## hexagonal Hf2B2C(20-21) surface (P63/mmc)
DFT (r2SCAN) results
specific surface energy: 3.22 J/m²

## VCoSi (F-43m)
DFT (r2SCAN) results
G-modulus: 118 GPa
Young's modulus: 299 GPa

## Cs6ZnTl6Ge6 (R-3)
DFT (r2SCAN) results
ΔEf: -0.18 eV per atom

## cubic CaPt6O8 (Pm-3)
SCAN results
ΔEf: -1.07 eV per atom